First-principles data

compound & system & theory & result \\
\hline
Sc-substituted Pbca HfO$_{2}$ (antipolar orthorhombic), Sc/(all cations) = 6.25%, compensating O vacancy site fraction = 1.56% & in-plane cell vectors of the polar phase's (001) plane scaled by 0% biaxial strain, own orientation of lowest energy, one special quasi-random Hf$_{30}$Sc$_{2}$O$_{63}$ cell & r2SCAN+rVV10 & ECN of Sc 6.3; d$_{mean}$(Sc), bond length 2.143 Å; ECN of Hf 6.8; d$_{mean}$(Hf), bond length 2.133 Å; ECN of O 3.5; d$_{mean}$(O), bond length 2.132 Å \\
polar orthorhombic (Pca21) ZrO$_{2}$ with Sc on 3.12% of the cation sites and H on 1.56% of the anion sites & relaxed lattice parameters and positions (zero stress), one Zr$_{31}$ScO$_{63}$H SQS, no configurational averaging & r2SCAN+rVV10 & ECN of Sc 6.9; d$_{mean}$(Sc), bond length 2.153 Å; ECN of Zr 6.8; d$_{mean}$(Zr), bond length 2.145 Å; ECN of O 3.4; d$_{mean}$(O), bond length 2.144 Å \\